First-principles data

clean (0001) facet of Ru, reaction Ru(EtCp)2 → C14H17Ru* + H* (by C-H scission; Ru(EtCp)2 = bis(ethylcyclopentadienyl)ruthenium) at a full inhibitor layer of trimethylamine (bound by NMe3 → C3H8N* + ½ H2; 3.2 per nm²), less one molecule per cell,, 1.57 nm² cell / r²SCAN+rVV10 / Bader charge of the reacting Ru atom at the transition state 0.08 e / Bader charge of the reacting C atom at the transition state -0.24 e / Bader charge of the reacting H atom at the transition state -0.01 e
single Pd atom adsorbed on W(211) / r²SCAN+rVV10 (remark: this method missed its lab check on metal adatoms; the program warned about an electronic state; the slab's magnetism may be an artefact) / adsorption energy from the free atom (negative if bound) -5.284 eV
gas-phase ion-pair formation e⁻ + SnH3(SMe) → SnH3⁺ + SMe⁻ + e⁻ / ωB97M-V//ωB97X-D3(BJ) (remark: not checked against measurements) / thermochemical threshold energy at 0 K 8.65 eV
gaseous GeH2(OH2)⁺, doublet, cation of: aquadihydridogermanium / ωB97X-D3(BJ) / Hirshfeld charge on the Ge atom 0.56 e / Hirshfeld charge on each lone H on the central Ge 0.01 e / Hirshfeld charge on the aqua ligand 0.42 e / Hirshfeld spin population on the Ge atom 0.78 / Hirshfeld spin population on each lone H on the central Ge 0.09 / Hirshfeld spin population on the aqua ligand 0.05
amorphous indium zinc oxide with an atomic In:Zn ratio of 1:1, O atom (bonded to 2 In and 3 Zn; 3.04 Å from the defect) at an O vacancy holding two H (charge 0; as two H on metals; the missing O was bonded to 2 In and 1 Zn; nearest metals Zn at 1.9 Å, In at 2.0 Å, In at 2.1 Å, In at 3.1 Å and In at 3.4 Å) / LAK on r²SCAN geometries (remark: such values missed their lab check; a learned potential made the glass; includes a lasting rearrangement of the glass) / quadrupole coupling C_Q of ¹⁷O 1.27 MHz
dissociation of adsorbed N2 into 2 adsorbed N atoms on Al/Sc-terminated Al3Sc(111) / optB88-vdW//rev-vdW-DF2 (remark: the same calculation in rev-vdW-DF2 missed its lab check) / activation barrier from the adsorbed reactant 0.28 eV / energy of the transition state relative to the gas-phase reactant -0.79 eV
underdense amorphous InGaZnO4 of density 5.53 g/cm³, Zn atom (bonded to 5 O; to 4 O without the defect; 3.93 Å from the defect) at interstitial H (charge +1; as a hydroxyl; nearest metals Zn at 2.5 Å, In at 2.6 Å, In at 2.6 Å, In at 2.7 Å and Ga at 2.9 Å) / LAK on r²SCAN geometries (remark: such values missed their lab check; a learned potential made the glass) / quadrupole coupling C_Q of ⁶⁷Zn -23.3 MHz
two-atom system of uncharged N and Mo in free space, lowest electronic state found, spin-unrestricted / scalar-relativistic r²SCAN / net number of unpaired spins (1.1 Å apart) 3 / net number of unpaired spins (1.2 Å apart) 3 / net number of unpaired spins (1.3 Å apart) 3 / net number of unpaired spins (1.4 Å apart) 3 / net number of unpaired spins (1.5 Å apart) 3
amorphous In2O3, In atom (bonded to 5 O; 3.10 Å from the defect) at interstitial H (charge -1; as a hydroxyl; nearest metals In at 2.6 Å, In at 2.7 Å, In at 2.8 Å, In at 2.8 Å and In at 3.1 Å) / LAK on r²SCAN geometries (remark: such values missed their lab check, which had only other elements; a learned potential made the glass; it may ionize in a larger cell; metals trap two of the electrons, and in HSE06 such forms are almost never as stable as charge +1; includes a lasting rearrangement of the glass) / quadrupole coupling C_Q of ¹¹⁵In -80 MHz
bare RuAl(110), C atom (bonded to 2 C and 2 Co) of intact adsorbed dicobalt hexacarbonyl tert-butylacetylene, coverage 1.00 per nm² / r²SCAN ΔSCF on r²SCAN+rVV10 geometries (remark: its lab check passed, but had no case like this; at best metastable, as a reacted form is lower) / core-level C 1s binding energy (from the Fermi level, calibrated to one measured line) 283.68 eV
pristine TiN(100), H2O adsorbed on a full inhibitor layer of ethanol (bound by EtOH → C2H5O* + ½ H2; 6.7 per nm²), 1.78 nm² cell / transition-state theory on rev-vdW-DF2//r²SCAN+rVV10 (remark: r2SCAN+rVV10 missed its lab check on layers' densities and losses; the reference surface relaxed to a lower form) / Arrhenius activation energy of molecular desorption (250 °C) 0.82 eV / log10 of the rate constant of molecular desorption in s⁻¹ (150 °C) 7.3 / log10 of the rate constant of molecular desorption in s⁻¹ (250 °C) 9.2 / log10 of the rate constant of molecular desorption in s⁻¹ (350 °C) 10.5 / log10 of the rate constant of molecular desorption in s⁻¹ (450 °C) 11.4
H2O2-mediated oxidation of the SiGe model compound Si(GeH3)(SiH3)(OH)–H at the Si–H bond in water, 3 further explicit waters, etchant at 1 mol/L, a second alternative to the lowest path found, one-step oxidation / LC-ωPBE-D3(BJ)/SMD//B3LYP-D4 (remark: this method missed its lab check) / Gibbs energy barrier at 25 °C (largest rise from the reactants or any minimum reached first) 186.6 kJ/mol